DFT results

An O atom (bonded to 1 In and 2 Ga; 3.60 Å from the defect) at an O vacancy holding one H (charge -1; as H on metal; the missing O was bonded to 3 In and 1 Zn; nearest metals Ga at 1.6 Å, In at 1.7 Å, In at 2.4 Å, Zn at 3.0 Å and In at 3.6 Å) in amorphous 2:1:1 indium-gallium-zinc oxide was studied in r²SCAN (remark: such values missed their lab check; a learned potential made the glass; metals trap two of the electrons, and in HSE06 such forms are almost never as stable as charge +1), where its ¹⁷O quadrupolar coupling constant C_Q equals 5.97 MHz and its quadrupole asymmetry parameter η equals 0.24.
Within r²SCAN, an O atom (bonded to 3 In and 1 Zn; 2.78 Å from the defect) at interstitial H (charge +1; as a hydroxyl; nearest metals In at 2.5 Å, Zn at 2.5 Å, Zn at 2.7 Å, Zn at 2.7 Å and In at 2.7 Å) in amorphous InGaZnO4 (cooled at 270 K/ps) (remark: such values missed their lab check; a learned potential made the glass) is found to have a ¹⁷O quadrupolar coupling constant C_Q of 2.66 MHz and a quadrupole asymmetry parameter η of 0.34.
Within LAK on r2SCAN geometries, an O atom (bonded to 4 In; 3.00 Å from the defect) at interstitial H (charge +1; as a hydroxyl; nearest metals In at 2.6 Å, In at 2.7 Å, In at 2.7 Å, Ga at 2.9 Å and In at 3.0 Å) in amorphous 10:1:1 indium-gallium-zinc oxide (remark: such values missed their lab check; a learned potential made the glass; the sign means little, as η is near 1) is found to have a ¹⁷O quadrupolar coupling constant C_Q of -2.48 MHz.
Within LAK on r2SCAN geometries, an O atom (bonded to 3 In and 1 Zn at 2.00 to 2.27 Å) in amorphous 5:1:6 indium-gallium-zinc oxide (quenched sample no. 1, free of defects) (remark: such values missed their lab check; a learned potential made the glass) is found to have a ¹⁷O quadrupolar coupling constant C_Q of 1.70 MHz.